Calculated properties

## CH2NH2 adsorbed on Ni-terminated δ-Ni2Si(100) (axes b < a < c)
optB88-vdW//rev-vdW-DF2 results
remark: the same calculation in rev-vdW-DF2 missed its lab check
formation energy referenced to gas-phase CH4, NH3 and H2: 0.44 eV

## CCHCHCHCHCC/Mo(110) adsorption system
optB88-vdW//rev-vdW-DF2 results
remark: the same calculation in rev-vdW-DF2 missed its lab check
formation energy ΔE_f with respect to gaseous CH4 and H2: 5.48 eV

## interstitial N2 in a-InGaZnO with In:Ga:Zn = 5:1:3, void-adjacent site average, E_F = E_CBM, vs. N2(g)
HSE06 (relaxed in HSE06) results
remark: a learned potential made the glass; not checked against measurements; without dispersion
defect formation energy, q = 0: 1.56 eV

## peroxide-type STH defect (q = +2) in a-InGaZnO4 (low density, 5.24 g cm⁻³), in a few-Å radius around a VBM O site, initial first shell: 3 In at 2.06, 2.08, 2.09 Å, ε_F at the CBM, w.r.t. the pristine host film
r²SCAN results
remark: a learned potential made the glass; not checked against measurements, and a related check on crystals missed; one site in one model; includes a lasting rearrangement of the glass; the holes would rather be in the valence band
defect formation energy, q = +2: 2.73 eV

## O-vacancy defect in an a-In-Zn-O film composition of In:Zn = 1:2 (atomic), site-averaged (5 sites), O site coordinated by 1 In + 3 Zn, E_F = E_CBM, reference ½O2
HSE results
remark: a learned potential made the glass; not checked against measurements; some of its traps are shallow in r2SCAN, and may ionise in a larger cell
defect formation energy, q = 0: 2.97 eV

## O-vacancy defect near the interface of an amorphous HfO2 film on amorphous InGaZn4O7, interface 1, depth 6.7 Å into a-InGaZn4O7, CN(Ga) = 2, CN(Zn) = 1, Fermi energy at the a-InGaZn4O7 VBM, molecular O2 as reference
r²SCAN results
remark: one site in one model; not checked against measurements
formation energy (q = +1): 2.99 eV
formation energy (q = 0): 3.80 eV

## cyclo[CH2CHCHCHCHCH](ads) on Ru(10-11)
optB88-vdW//rev-vdW-DF2 results
remark: the same calculation in rev-vdW-DF2 missed its lab check
formation energy ΔE_f with respect to gaseous CH4 and H2: 3.94 eV

## CH2CC adsorbed on the Si-terminated NiSi2(111) surface
optB88-vdW//rev-vdW-DF2 results
remark: the same calculation in rev-vdW-DF2 missed its lab check
formation energy ΔE_f with respect to gaseous CH4 and H2: 4.50 eV